DFT results

PBE run on C15 ScNi₂ finished: density of states within about 0.4 eV of the Fermi level = 0.831 states/eV per atom